Calculated properties

- monoclinic TlSbO₄ (No. 14), temperature: 300: hybrid DFT (HSE06) highest principal lattice thermal conductivity at 300 K from the Peierls–Boltzmann equation with the HSE06 hybrid functional 10.08 W/(m·K), mean phonon thermal conductivity κ_ph at 300 K for isotopically pure material (Boltzmann transport, HSE06) 8.00 W/(m·K), τ_4ph⁻¹/τ_tot⁻¹ for heat-carrying phonons at T = 300 K (HSE06, Boltzmann equation) 7.9 %, phonon mean free path at 50% cumulative lattice thermal conductivity at 300 K (BTE, HSE06) 18.2 nm, BTE-calculated a-axis lattice thermal conductivity κ_L at T = 300 K at the HSE06 level 6.78 W/(m·K), κ_L along b at 300 K (BTE, HSE06) 7.33 W/(m·K)
- trigonal ordered Mg₀.₂Zn₀.₈Te (No. 156): hybrid DFT (HSE06) calculated minimum direct band gap 2.29 eV
- trigonal Tm₂O₂S (No. 164): hybrid DFT (HSE06) (remark: 4f moments left out) net magnetic moment μ 0.0 Bohr magnetons per atom
- tetragonal GaVO₄ (No. 82), (301)-oriented surface: DFT (r2SCAN) (remark: may be polar) surface formation energy 0.8 J m-2
- Ni3Sn-type Ni₃In: r²SCAN, for the best-conducting or the mean polarisation (remark: above a zero of ε1 at 3.34 eV that is too damped to count) first plasmon energy E_p (best-conducting or mean polarisation) 13.23 eV
- rhombohedral InGeSe (No. 166): AMSET (on HSE06's bands) electron mobility in the photodiode 2138.6 cm2/V·s, μ_h (photodiode) 317.1 cm2/V·s
- SrSiTeO6 (P312): r²SCAN, static, by perturbation theory max. static d_eff (all polarizations parallel) 2.95 pm/V, powder average of the second-order non-linear coefficient d at zero frequency 2.036 pm/V
- rhombohedral CdIn₄P₄S (No. 160): r²SCAN+rVV10 V/N 25 Å³/atom
- cubic BiPtTe (No. 198): r²SCAN+rVV10 transport spin polarization (negative if minority spins dominate) 0.00 %, RMS Fermi velocity v_F,rms 5.74 10⁵ m/s, smallest principal plasma frequency 3.91 eV, resistivity–MFP product 19.5 10⁻¹⁶ Ω m², best-axis resistivity scaling figure of merit ρ_0 × λ 19.5 10⁻¹⁶ Ω m², resistivity–mean free path product along the least favorable axis 19.5 10⁻¹⁶ Ω m²
- Na2ZnPtO4 (P2/c): hybrid DFT (HSE06) calculated band-gap energy 3.6 eV
- double perovskite Ba₂NiMoO₆ (No. 225): r²SCAN+U with independent particles and r²SCAN+U's gap, where absorption reaches 1 per μm (remark: by direct transitions alone, 0.19 eV above the indirect gap) absorption onset (α = 1 μm⁻¹) 2.96 eV
- K2TeSe3 (P21/c): strained cells' stresses (r²SCAN+rVV10) P-wave modulus (AMSET input) 21 GPa
- hexagonal Sr₃Ir(CN)₃ (No. 176): phonons at Γ and the response to a field (r²SCAN) ε_s (AMSET input) 11.5, effective polar optical phonon energy 32 meV
- monoclinic Cr₂O(PO₄) (No. 15): r²SCAN+U Λ_50 (r2SCAN+U phonon BTE, 300 K) 21.6 nm, r2SCAN+U BTE 4ph share of heat-carrying phonon scattering at T = 300 K 23.0 %
- ScCo (Pm-3m): DFT (r2SCAN) bulk modulus B 101 GPa
- monoclinic Ga₈O₅(BO₄)(BO₃)₃ (No. 8): Boltzmann equation in r²SCAN coherence fraction κ_C/(κ_P + κ_C) at 300 K from r2SCAN BTE calculations 7.96 %, ratio of κ_L in the most conductive direction to that in the least conductive at 300 K (Boltzmann transport, r²SCAN) 1.82, 300 K lattice thermal conductivity (LTC) in the lowest-κ direction from r2SCAN Boltzmann transport calculations 3.99 W/(m·K), mean relative spectral width of the phonon modes at 300 K from Boltzmann transport theory at the r²SCAN level 1.55 %, average lattice thermal conductivity at 300 K (r2SCAN) 5.3 W/(m·K)